{"formula": "Hf7ZrO16", "sg": "P1", "xc": "HSE", "computed E_g^SOC [eV]": 5.88}
{"formula": "Na5Nd4Ge4O16F", "sg": "I-4", "xc": "r²SCAN", "electronic part of the relative permittivity at the r²SCAN level": 3.20}
{"formula": "Li₂MgTiO₄ (lithium magnesium titanium oxide)", "sg": "No. 5", "xc": "DD-r2SCANH", "computed band-gap energy [eV]": 4.6}
{"formula": "Zn₃BeTe₄ (zinc beryllium telluride)", "sg": "No. 215", "xc": "r2SCAN+rVV10", "volumetric mass density [g/cm3]": 5.58, "signed distance to the hull of all other phases (positive above) [meV per atom]": 12, "cohesive energy per atom [eV per atom]": 2.87}